Hf4WC5 (space group R-3m, #166), neutral Hf monovacancy (site 2 of 2), periodic cell with 30 atoms
functional: GGA-PBEsol
density of states within about 0.4 eV of the Fermi level: 0.377 states/eV per atom

HfTaSe4 (space group P2/m)
functional: LDA
bulk modulus: 50 GPa

ordered MoS1.5Se0.5 (space group P3m1, #156), neutral antisite S on the Mo sublattice (next to 6 S), periodic cell with 24 atoms
functional: PBE+D3(BJ)
mean outward shift of the defect site's first shell of neighbours: 0.036 Å
largest shift of a host atom: 0.136 Å

Mo(110), 13.4 Å thin film
functional: optB86b-vdW
remark: doubtful: it includes the strain energy of another functional's geometry
surface energy: 3.23 J/m²
measured: Mo (Im-3m): mean surface energy = 2.6 J/m²